Task: estimate the DFT (PBEsol) result for MgZn3O4 [Amm2].
Answer: volume per atom 12.4 Å³/atom